Simulation summary

We ran rVV10 on Se at the S position (site 2 of 3) in indium sulfide In2S3 (Pbam, #55) (site fraction 1/24) and found that its substitutional energy is 0.29 eV.

When Ga at the Sn position in ordered ZnSnP0.5Sb1.5 (C2, #5) (site fraction 1/8) is calculated with DFT (r2SCAN), the substitutional energy is -0.16 eV.

When Sn at the Pt position (next to 2 Cu and 10 Pt) in intermetallic Pt7Cu (Fm-3m, #225) (site fraction 1/28) is calculated with DFT-PBEsol (remark: doubtful), the substitutional energy is -1.11 eV.

When Sb at the In position in chalcopyrite InCuSe2 (I-42d, #122) (site fraction 1/8) is calculated with hybrid DFT (HSE06) (remark: doubtful: it includes the strain energy of another functional's geometry), the substitutional energy is 2.19 eV.

When Ni substituting for Pt (site 1 of 4) in Ti2Pt9Ge (P4/mmm) (1 in 18) is calculated with MACE-MPA-0 (machine-learned potential), the substitutional energy is 0.12 eV.

We ran PET-MAD-S 1.6+D3(BJ) (machine-learned potential) on Hg at the Zn position (site 3 of 6) in Zn6SeTe5 (Cm, #8) (site fraction 1/18) and found that its substitutional energy is 0.96 eV.

We ran PET-OMat-S (machine-learned potential) on Cd at the Ag position in intermetallic Ba2AgZn4Al3 (P-4m2, #115) (site fraction 1/4) and found that its substitutional energy is -0.03 eV.

We ran MACE-MPA-0 (machine-learned potential) on Bi substituting for Y (next to 1 C, 2 P and 3 S) in Y8CP3S4 (R-3m) (1 in 16) and found that its substitutional energy is 3.52 eV.